crystal & case & method & remark & result \\
\hline
SiCl$_{4}$/H:4H-SiC(0001), with each top-layer Si bonded to a single H & adsorbed as the whole molecule, 1.02 per square nanometre & CCSD(T)-corrected RPA+rSE//r²SCAN+rVV10 & not checked against measurements; the cluster correction is less sure than usual & adsorbate binding energy E$_{b}$ (more negative = stronger binding) -0.26 eV \\
Cl-loss channel forming PtCl2⁻ in DEA to gaseous PtCl3 & - & B2GP-PLYP-D3(BJ)//ωB97X-D3(BJ) & not checked against measurements & thermochemical onset at 0 K -1.67 eV \\
normal Zn-O bond near the interface of a-HfO$_{2}$ on a-InGaZn$_{4}$O$_{7}$ & 1.9 Å into the amorphous InGaZn4O7 from interface 2, total charge 0, reaction: Zn-O + H2 → Zn-H + H-O & DFT (r2SCAN) & one path at one site in one model; may include a change elsewhere in the stack; not checked against measurements & forward reaction barrier 0.76 eV; reverse barrier 0.16 eV; energy of reaction (final minus initial state) 0.60 eV \\
gaseous SnCl3(OtBu) & - & PBE0-D3(BJ) & - & electric dipole moment 2.66 D; HOMO energy level -8.51 eV; computed E$_{gap}$ (HOMO-LUMO) 5.91 eV; vibrational zero-point energy 339.5 kJ mol⁻¹; S⦵(298 K) 486 J/(mol K); harmonic frequency of the mode with the highest IR intensity 966 cm^-1 \\
gaseous RuMeCl3⁺ & doublet, cation of: trichloro(methyl)ruthenium & ωB97X-D3(BJ) & - & r(Ru-C) 1.998 Å; shortest central atom–ligand distance d(Ru–Cl) 2.103 Å; maximum centre-to-ligand Ru–Cl distance 2.120 Å; θ(C–Ru–Cl) 103 deg; narrowest Cl–Ru–Cl angle 110 deg; largest Cl–Ru–Cl bond angle 118 deg \\
Ag substituting for Se in free-standing monolayer 2H-WSe$_{2}$ & - & rev-vdW-DF2 & - & favored charge state with the Fermi energy at the gap centre 0.00 e \\
bilayer of α-In2Se3 (fourfold side down) in AbBcA BaAcB stacking & atomic planes listed from the bottom, A/B/C for anions and a/b/c for cations & r²SCAN+rVV10 & not checked against measurements; rough, as the gap is nearly or fully closed; a layer's own planes slip at some shifts, so it may keep its form only by symmetry & E$_{VBM}$ − E$_{vac}$(top) at 0.30 of the way from Γ to M -6.706 eV; layer-projected weight of the valence band maximum (VBM) on layer 1 from the bottom 0.00 %; layer-projected weight of the valence band maximum (VBM) on layer 2 from the bottom 100 %; CBM energy at the Γ point referenced to the top-surface vacuum level -6.638 eV; proportion of the conduction-band-edge state localised in layer 1 from the bottom 92 %; proportion of the conduction-band-edge state localised in layer 2 from the bottom 8 % \\
2-atom iridium nucleus on clean TiN(111) (Ti-terminated) & best structure from the search, no reaction with the substrate & DFT-PBEsol & the same calculation in r2SCAN+rVV10 missed its lab check; includes a change of the slab's own moment; the slab's magnetism may be an artefact & energy per atom relative to the bulk metal -0.26 eV; average energy per atom needed to remove all atoms of the cluster from the surface to vacuum as free atoms 8.64 eV \\